Calculations on Pd4Pt2Fe4CrMn in P-1, No. 2 with DFT (r2SCAN) (remark: doubtful: it includes the strain energy of another functional's geometry) yield an energy of mixing from MnFe2PtPd2 and CrFe2PtPd2 in the C2/m structure of 1.872 meV/atom.